DFT results

| crystal | symmetry | system | functional | remark | result |
|---|---|---|---|---|---|
| solid ZnCl₂ | Pna21 | etch reaction ZnCl2(s) + NMe3(g) → ZnCl2(NMe3)(g) | HSE06-D3(BJ)//r2SCAN+rVV10 | only r2SCAN+rVV10 has a lab check's verdict | net reaction energy per atom removed 0.54 eV |
| SiH₂CH₃* → CH₃* + SiH₂* over the Si-terminated (011) facet of PtSi (b < a < c) | - | - | RPBE//rev-vdW-DF2 | - | activation energy from the adsorbed reactant 1.37 eV |
| Ge DB backed by three Ge atoms near the Ge(001)/GeO₂ interface | - | 0.9 Å into the Ge from interface 1, total charge +1, reaction: Ge-H + H in a bond of the channel → bare Ge + H2 | HISS + transition-state theory with a kT/h prefactor | one path at one site in one model; an end point may not be fully relaxed; more than one step, with one saddle converged; the reactants have a lower arrangement; not checked against measurements | log10(kf/s⁻¹) with zero-point energy correction at 125 °C -1.0; log10(kf/s⁻¹) with zero-point energy correction at 400 °C 4.9 |
| reaction MoOCl4(g) + 2 CH3OH(g) → Mo(s) + 2 HCHO(g) + 1/2 O2(g) + 4 HCl(g) | - | - | rev-vdW-DF2 | this method missed its lab check, putting depositions too far uphill | electronic reaction energy ΔEr 5.55 eV; Gibbs free energy change at 200 °C for gaseous reactants and products each at 1 bar 2.75 eV; Gibbs free energy change at 300 °C for gaseous reactants and products each at 1 bar 2.28 eV; Gibbs free energy change at 400 °C for gaseous reactants and products each at 1 bar 1.81 eV |
| one Al atom on free-standing monolayer 1T-TiS2 with two S vacancies, one in each face and as close as they can be | - | - | rev-vdW-DF2 on r2SCAN+rVV10 geometries | not checked against measurements; the empty opening is metastable; assumes that the spin changes freely | activation energy for penetration of the sheet from the site where it lands 1.22 eV |
| silicon-rich hydrogenated amorphous silicon nitride (SiN:H) with 13% H (modelled as Si52N56H16) | - | reaction Si-N + HF → Si-F + H-N of one molecule with one Si-N bond, at one 1.75 Å bond picked as typical, with the attacked Si bonded to 4 N, and the leaving N to 3 Si at angles of 118° and 127° to the bond | rev-vdW-DF2 on r2SCAN+rVV10 geometries | not checked against measurements; the glass is a bond-switching model | reactant complex energy with respect to the isolated molecule and the empty glass -0.54 eV |
| RuAl | Pm-3m | Ni on Al's site at the antiphase boundary on (112), with a shift of 1/2[11-1], after sliding sideways from the ideal structure | RPBE on r2SCAN geometries | not checked against measurements | segregation energy at the site closest to the fault plane (negative = bound) -0.686 eV |
| (2×1)-reconstructed Ge(100) surface with one Ge–OH and one Ge–H per dimer, all Ge–OH on the same side of the row | - | C atom (in C3H9Si; bonded to 3 H and Si; one of 3 alike) of reacted SiMe3Cl (split into C3H9Si (on O) and Cl (with no bond to the surface)), coverage 0.78 per nm² | r2SCAN on r2SCAN+rVV10 geometries | other products may be lower | initial-state Bader charge of C (no core hole) -0.81 e; Bader charge on C in the core-hole state, including the charge of the hole -1.43 e; Bader electrons gained by the adsorbate upon core-hole creation (overestimates the charge transfer) 0.10; highest minus lowest initial-state C 1s core-level shift (CLS) among like atoms 0.20 eV |
| LuMo6Se8 | R-3 | r2SCAN structure | GGA-PBEsol | - | ballistic-limit conductance per cross-sectional area, current crossing the (0001) plane 0.232 ×10¹⁵ S/m²; ballistic-limit conductance per cross-sectional area, current crossing the (101̄0) plane 0.0982 ×10¹⁵ S/m²; ballistic-limit conductance per cross-sectional area, current crossing the (112̄0) plane 0.0989 ×10¹⁵ S/m²; ballistic-limit conductance per cross-sectional area, current crossing the (101̄1) plane 0.151 ×10¹⁵ S/m² |
| gas-phase dissociative ionization e⁻ + ZnMe(NHMe) → ZnMe⁺ + NHMe + 2 e⁻ | - | - | CCSD(T)//ωB97X-D3(BJ) | not checked against measurements | thermochemical threshold at 0 K 10.66 eV |
| bare C54-TiSi2(001) | - | MoO2Cl2 adsorbed on a full inhibitor layer of pyridine (bound by pyridine → C5H4N* + H*; 3.8 per nm²), less one molecule per cell,, 1.57 nm² cell | optB88-vdW//r2SCAN+rVV10 | not checked against measurements; the slab has a lower form | non-dissociative adsorption energy (negative if bound) -1.80 eV |
| amorphous In-Ga-Zn oxide (In:Ga:Zn = 3:1:1) | - | O atom (bonded to 2 In and 2 Zn; 3.43 Å from the defect) at an O vacancy (charge +2; the missing O was bonded to 2 In, 1 Ga and 1 Zn; nearest metals Zn at 2.1 Å, In at 2.4 Å, Ga at 2.5 Å, In at 2.7 Å and Zn at 3.3 Å) | r²SCAN | such values missed their lab check; a learned potential made the glass; includes a lasting rearrangement of the glass | ¹⁷O QCC (C_Q) 2.32 MHz; η (EFG) 0.73 |
| wurtzite Al₀.₇₅Sc₀.₂₅N co-doped with Zn (8.33% of cation sites) and Si (8.33% of cation sites) | - | stress-free, one quasi-random Al28Sc12Si4Zn4N48 cell | r²SCAN | the same calculation in r2SCAN+rVV10 missed its lab check | high-frequency dielectric constant perpendicular to the c axis 4.94; electronic dielectric constant along [0001] 5.17 |
| gas-phase reaction GeH2(C2H4) → GeH2 + C2H4 | - | - | ωB97M-V//PBE0-D3(BJ) | not checked against measurements | bond dissociation energy at 298 K (as an enthalpy) 66.7 kJ mol⁻¹; Gibbs free energy change of the reaction at 298 K and 1 bar 24 kJ mol⁻¹; Gibbs free energy change of the reaction at 500 K and 1 bar -4 kJ mol⁻¹; Gibbs free energy change of the reaction at 700 K and 1 bar -32 kJ mol⁻¹ |
| amorphous In-Ga-Zn oxide (In:Ga:Zn = 4:2:3) | - | O atom (bonded to 3 In at 2.05 to 2.12 Å), defect-free, quenched sample 3 | HSE06 on r2SCAN geometries | such values missed their lab check; a learned potential made the glass | ¹⁷O QCC (C_Q) 4.87 MHz |
| near-interface oxygen vacancy in a-SiO₂/a-InGaZnO₄ | - | 0.8 Å into the amorphous InGaZnO4 from interface 1, at a site bonded to 1 Ga + 1 In + 1 Si | r²SCAN | one site in one model; one charge is only metastable; the glass itself may hold the carrier; a lower structure may be missing; the same calculation in HSE06 missed its lab check | (+2/0) charge transition level above the VBM of amorphous InGaZnO₄ 2.21 eV |